At the HSE06 hybrid DFT level, an Ir interstitial in 4H-SiC (4H polytype, charge +2, spin 1/2, about Cs symmetry, nucleus: Ir with 6 C at 2.17 to 2.36 Å and 5 Si at 2.18 to 2.63 Å, part of the defect and with the most spin) (remark: transition-metal guests' couplings missed their lab check; this charge is never the stable one; sensitive to the k-mesh; the orbital term is left out, and may be large; the isotropic part lacks core polarization; in a test radical the isotropic part was over 25% off the all-electron value) shows an axial ¹⁹³Ir hyperfine coupling b (A∥ = a + 2b) of 15.2 MHz.